Simulation summary

AuPt2 (110) (space group I4/mmm, tetragonal) (4.0 Å film) was studied in r2SCAN+SOC, where its work function φ equals 5.63 eV.

Sn6PdBa2 (10-10) (space group P-3m1, trigonal) (17.8 Å film) was studied in PBEsol, where its work function φ equals 2.97 eV.

Within r2SCAN+rVV10, Sn2Ag8Mg (110) (space group C2/m, monoclinic) (3.9 Å film) is found to have a work function φ of 4.49 eV.

A thin film exposing the (10-11) face of aluminum (about 11 Å thick, with Cu for the outermost Al) was studied in BEEF-vdW, where its work function φ equals 4.49 eV.

NbTaN (010) (space group P21/m, monoclinic) (4.6 Å film) was studied in PBEsol, where its work function φ equals 3.59 eV.

ordered Ta0.5Nb0.5W (110) (space group P4/mmm, tetragonal) (6.8 Å film) was studied in PBEsol, where its work function φ equals 4.81 eV.

Within MS1, Al5Cu2Co2Ir (010) (space group C2/m, monoclinic) (8.0 Å film) is found to have a work function φ of 4.64 eV.

Within PBEsol, Al4CuCo2Ru (100) (space group I4/mmm, tetragonal) (3.9 Å film) is found to have a work function φ of 4.84 eV.

The (100) surface of YCoGe2 (space group Cmcm) (10.2 Å film) was studied in optB86b-vdW, where its work function φ equals 4.30 eV.

Within HISS, AgAuPdCa (100) (space group I-4m2, tetragonal) (4.2 Å film) is found to have a work function φ of 3.46 eV.

The (100) surface of Mn2Zr2CGe2 (space group I4/mmm) (5.7 Å film) was studied in PBEsol, where its work function φ equals 4.04 eV.

Within r2SCAN+rVV10, Mn3Si4 (101) (space group I4/mmm, tetragonal) (8.5 Å film) is found to have a work function φ of 4.75 eV.